First-principles data

| Crystal | Symmetry | System | Functional | Theoretical direct band gap [eV] | observed |
|---|---|---|---|---|---|
| Zn$_2$CdO$_3$ | Cm | under uniaxial strain of +1.5% in the [100] direction | PBE+D3 | 0.366 | - |
| 2H-SiC | P6$_3$mc | biaxial ε$_∥$ = +2.4%, (10-10) plane | GW (G0W0 from PBE) | 4.867 | unstrained SiC (cubic, F-43m): smallest direct gap 6.0 eV (300 K) |
| TiSSe | P6$_3$mc | using the SnSSe cell parameters | PBE+D3(BJ) | 0.233 | - |
| AlScO$_3$ | R3c | under uniaxial strain of -3.6% in the [0001] direction | GW (G0W0 from PBE) | 7.224 | - |
| cubic NbKO$_3$ | - | under uniaxial strain of +1.2% in the [111] direction | DFT (PBE) | 2.129 | - |
| YGaAl2N4 | C2/m | +0.5% uniaxial strain along [100] | DFT (PBEsol) | 1.920 | - |
| GeBiSbTe4 | - | sheet, +1% biaxial strain in its plane | PBE0@PBE | 1.507 | - |
| ScGe$_2$NbO$_6$ | Amm2 | ε$_{biax}$ = -3% in the (001) plane, all other strains zero | GLLB-SC | 4.725 | - |
| Na$_5$Sb$_5$P$_6$H$_2$ | Cm | under +4.5% shear between [100] and [010] | HSE06@PBE | 1.195 | - |
| Hf3SnO8 | Amm2 | on the lattice of Hf3TiO8 | PBE0 | 5.697 | - |
| HfGe$_3$O$_8$ | Pmmm | - | HSE06 hybrid DFT | 2.775 | - |
| AlBNP | P3m1 | biaxial ε$_∥$ = +2%, (0001) plane | GW (G0W0 from PBE) | 2.155 | - |
| Zr$_2$SnPbO$_6$ | P4/mmm | - | HSE06@PBE | 3.112 | - |
| Zn2SSe | P-4m2 | - | HSE06@PBE | 2.680 | - |
| ordered GaSe$_{0.5}$S$_{0.5}$ | R3m | pressure: 4.5 GPa | HSE06@PBE | 1.997 | - |
| ordered In$_{0.5}$Ga$_{0.5}$Se | P3m1 | under uniaxial strain of -1.5% in the [11-20] direction | DFT-LDA | 0.252 | - |